DFT results

reactant complex of the gas-phase protolysis Ru(Me-amd)2(CO)2 + N2H4 → Ru(Me-amd)(NH2NH)(CO)2 + HMe-amd, singlet; HMe-amd: N,N'-dimethylacetamidine, Me-amd: N,N'-dimethylacetamidinate
functional: r2SCAN-D4//ωB97X-D3(BJ)
remark: not checked against measurements
H − H(separated reactants) at 298 K: -35.9 kJ mol⁻¹

cubic Co (space group No. 225), free-standing (110) slab, 1.84 nm thick,, 15-layer slab
functional: r2SCAN on rescaled PBEsol geometries
remark: this method missed its lab check on elements' work functions
work function Φ: 4.55 eV

clean (111) surface of copper, C atom (bonded to 3 H and N) of intact adsorbed HNEtMe, surface coverage 1.14 nm⁻²
functional: r2SCAN+rVV10
shortest C–H bond: 1.09 angstrom
length of the longest carbon–hydrogen bond: 1.10 angstrom
length of the C–N bond: 1.47 angstrom
height above the topmost non-hydrogen atom of the adsorbate-free surface: 3.0 angstrom

zinc-blende SiGe, Pt dopant on a Si site (Pt(Si)), an ordered alloy, charge +1, spin 1/2, about C3v symmetry, nucleus: Ge with 3 Si at 2.39 to 2.42 Å and 1 Pt at 2.43 Å, 2.43 Å from the atom with the most spin, mean of 3 alike
functional: r2SCAN on HSE06 geometries
remark: sensitive to the k-mesh; rough, as it's sensitive to the k-mesh; the isotropic part lacks core polarization
a_iso(⁷³Ge): -2.47 MHz
anisotropic ⁷³Ge hyperfine coupling constant b (A∥ = a + 2b): -1.66 MHz